Simulation summary

rubidium copper bromide RbCu2Br3 in Cmcm, No. 63, Vac_Cu^×, simulation box of 24 atoms
functional: r2SCAN
M_tot per cell: 1 Bohr magnetons
largest local spin magnetic moment μ_spin: 0.146 Bohr magnetons

Cs3ZnH5 in I4/mcm, no. 140, substitutional boron impurity at the zinc site, site fraction 1/4
functional: LDA
remark: doubtful: it includes the strain energy of another functional's geometry
ΔE_sub: 0.57 eV

Fe-Co-Ga compound Fe4CoGa2 in R-3m, No. 166, Mn_Fe (next to 3 Co, 7 Fe and 4 Ga), 1 out of 16
functional: SevenNet-0 (machine-learned potential)
ΔE_sub: 0.26 eV

strontium iridium gallium oxide Sr2IrGaO6 in C2/m, No. 12
functional: rMS-RPBEl
remark: doubtful: it includes the strain energy of another functional's geometry
heat of formation: -1.71 eV per atom

Na2H6PtO6 in P-3, No. 147, 2D sheet, 2L
functional: LDA
calculated band gap: 2.83 eV

SrNi2P2 in I4/mmm, (100) surface, 7.8 Å film
functional: HISS
WF: 3.54 eV

Ta-Co-Ni compound TaCoNi in I4mm, No. 107, (100) facet, slab thickness = 7.8 Å
functional: r2SCAN
calculated band gap: 0.00 eV

Y2CuAl3 in P3m1, Zn substituting for Cu, 1 in 4
functional: r2SCAN+rVV10
density of states within about 0.4 eV of the Fermi energy: 0.388 states/eV per atom

vanadium nickel germanide VNiGe in Pnma, No. 62
functional: HSEsol
calculated band gap: 0.00 eV

lead palladium oxide Pb3PdO4 in I4/mmm, No. 139
functional: TASK
remark: doubtful: the gap is so narrow that the bands may be crossed or inverted
calculated band gap: 0.10 eV

Ga2Ge2O7 (010) in C2/m, No. 12, slab thickness = 4.3 Å
functional: HSE12
E_vac − E_CBM: 3.73 eV

Cr-Rh compound CrRh in Cmmm, No. 65
functional: HSE06
density of states within about 0.2 eV of the Fermi energy: 0.689 states/eV per atom
Fermi-surface average of v_F: 3.886 10⁵ m/s

Au2GeSb in R-3m, (11-20) surface, 7.9 Å film
functional: r2SCAN+SOC
density of states within about 0.2 eV of the Fermi energy: 0.478 states/eV per atom

CaCoF4 in I41/a, (001) surface, 10.9 Å film
functional: HISS
net magnetic moment μ: 0.50 μ_B/atom

strontium platinum hydride Sr2PtH4 in I4/mmm, No. 139, Rh_Pt, 1 out of 5
functional: HSE12s
remark: doubtful
calculated widest band gap in the vicinity of the Fermi level: 0.584 eV

Co-Ni-Cu compound CoNi3Cu3 in R3m, No. 160, Ag_Cu (next to 9 Cu and 3 Ni), 8.33% Ag doping
functional: r2SCAN
density of states within about 0.4 eV of the Fermi energy: 0.798 states/eV per atom
degree of spin polarisation around E_F: -62.32 %
M_tot per cell: 16.03 Bohr magnetons
largest local spin magnetic moment μ_spin: 1.966 Bohr magnetons

K2P3 in Fmmm, As substituting for P (8-fold site), 8.33% As
functional: HSE06
calculated widest band gap in the vicinity of the Fermi level: 1.279 eV
calculated energy separation between the highest filled and lowest empty states: 1.279 eV

Ir-Zn-Al compound Ir2ZnAl in P4/mmm, No. 123
functional: PBEsol
lattice parameter a: 2.984 angstrom
c-axis lattice parameter: 5.991 angstrom

Sr2MnPt3Si4 in P-4m2, Ga substituting for Si (site 3 of 3), 25% Ga
functional: PBEsol+DMFT
largest long-lived d-shell local moment in the paramagnetic state: 3.026 Bohr magnetons
instantaneous d-shell moment (maximum over sites): 3.310 Bohr magnetons

vanadium niobium tantalum carbide V2NbTa2C5 in I4/mmm, No. 139, (110) facet, slab thickness = 8.7 Å
functional: PBEsol
γ_surf: 1.55 J m-2

niobium tin selenide Nb6SnSe8 in P-3, No. 147
functional: PBEsol+DMFT
largest long-lived d-shell local moment in the paramagnetic state: 0.051 Bohr magnetons
instantaneous d-shell moment (maximum over sites): 1.664 Bohr magnetons

scandium manganese germanide Sc2Mn3Ge in P6_3/mmc, No. 194, (10-10) facet, slab thickness = 12.7 Å
functional: r2SCAN
remark: doubtful: it includes the strain energy of another functional's geometry
γ_surf: 1.65 J m-2

Pt-Pd-Al compound Pt2PdAl in Fmmm, No. 69, Al_Pt^× (12-fold site), simulation box of 32 atoms
functional: PBEsol
density of states within about 0.4 eV of the Fermi energy: 0.479 states/eV per atom

Nb-Mo compound NbMo6 in R-3m, No. 166, (0001) facet, slab thickness = 6.4 Å
functional: LDA
remark: doubtful: it includes the strain energy of another functional's geometry
γ_surf: 3.81 J m-2